crystal  space group  case  functional  remark  work function [eV]
Y3Ag2Al  P4/mmm  (110) slab, film thickness 7.5 Å  SOGGA  -  3.4
MnAu2Zn  -  film with its surfaces parallel to the (110) planes, ca. 9 Å thick  DFT-PBEsol  -  4.7
Fe2Ir  Cmcm  (001) slab, film thickness 10.1 Å  DFT (r2SCAN)  not the ground state; doubtful  5.0
GeSeTe  Pmm2  free-standing 2D crystal, 2-layer  HSE06+D3(BJ)  doubtful  4.7
YScSb2  -  film with its surfaces parallel to the (001) planes, around 8 Å thick, {110} surface in the parent cubic setting, substitutional Bi on the outermost Sb sites  PBEsol+SOC  -  3.9
Sc3Se2S2  C2/m  (001) slab, film thickness 6.4 Å  DFT (r2SCAN)  -  4.2
V5Cr4Ni  P4/mmm  (110) slab, film thickness 4.1 Å  BLYP  -  3.8
U3Si  I4/mcm  (101) slab, film thickness 4.8 Å  PBEsol+SOC  -  3.8
RuCoGaGe  F-43m  (110) slab, film thickness 4.2 Å  DFT (r2SCAN)  -  4.7
Mo2CrRuN4  P-3m1  (10-10) slab, film thickness 7.3 Å  DFT-PBEsol  doubtful  4.9
YSc2CuAl3Ge2  Amm2  (010) slab, film thickness 17.7 Å  DFT-PBEsol  -  3.4
Zr4CuGa  P4/mcc  (101) surface, 8.1 Å film  DFT (r2SCAN)  -  3.5
CrN2  P-6m2  (11-20) slab, film thickness 6.7 Å  DFT (r2SCAN)  doubtful  3.3
MnSi2  -  film with its surfaces parallel to the (001) planes, thickness ~15 Å, Ge replacing the outermost Si atoms  hybrid DFT (HSE06)  doubtful  4.6
HfPd5In4  P4/mmm  (110) slab, film thickness 9.4 Å  BEEF-vdW  -  4.5
VIrGa  -  film with its surfaces parallel to the (10-10) planes, thickness ≈ 12 Å, indices referred to the ordered cell, Si substituted for the outermost Ga  DFT-PBEsol  -  4.6
Hf2NbWC4  C2/m  (010) slab, film thickness 7.9 Å  TASK  -  2.9
Mg5Cu  -  (10-10) film, about 9 Å thick ({11-20} on the underlying hexagonal axes), with In for the outermost Mg  PBEsol+D3(BJ)  -  4.1
BaPdGa  P213  (110) slab, film thickness 9.6 Å  DFT (LDA)  -  1.7
ZrAu2Ga  -  (110) film, about 9 Å thick, with Pd for the outermost Au  hybrid DFT (HSE06)  -  3.9
Sc3CoIn2  P4/mmm  (110) slab, film thickness 9.0 Å  DFT (LDA)  -  4.0
Pd3S  Cmcm  (100) surface, 3.7 Å film  DFT-PBEsol  -  4.4
Ba5Sr4Mg  P4/mmm  (101) slab, film thickness 17.2 Å  r2SCAN+SOC  -  2.4
Zr2Co2Al  P4/mbm  (100) surface, 6.9 Å film  r2SCAN+rVV10  -  3.6
Mg2Ga  R32  (10-10) slab, film thickness 9.2 Å  DFT (r2SCAN)  -  3.5
Pd8SbTe2  C2/m  (100) slab, film thickness 21.4 Å  DFT-PBEsol  -  4.6
La3ScZn4  P4/mmm  (110) slab, film thickness 4.9 Å  DFT-PBEsol  -  3.0
HfSn2PtSe8  -  Sb substituting for Sn (site 2 of 2) in a sheet, 1 in 6  r2SCAN+D3(BJ)-ATM  -  5.5
NiCu3Al  R3m  (11-20) slab, film thickness 5.2 Å  DFT-PBEsol  -  4.3
Sn3P4  R-3m  (11-20) surface, 10.2 Å film  GAM  -  4.4
Hf3Zr6N  Cmc21  (010) slab, film thickness 8.4 Å  HSE03  -  3.5
La2Ni3Si2  C2/m  (001) slab, film thickness 11.9 Å  DFT (LDA)  -  3.9